Simulation summary

When Zr3Si3N8 (R3) is calculated with PBE, the direction-averaged hole mass mh (harmonic mean) is 1.984 m_e.
When 6H-silicon carbide (initial space group P63mc) is calculated with PBEsol, the total energy with respect to the P3m1 structure is -0.16 meV per atom.
We ran r2SCAN on delafossite copper gallium oxide (remark: doubtful) and found that its direction-averaged hole mass mh (harmonic mean) is 1.911 m_e.
When Mg₆Zn₂CN (P4/mmm) is calculated with PBE, the calculated bandgap energy is 0.0 eV.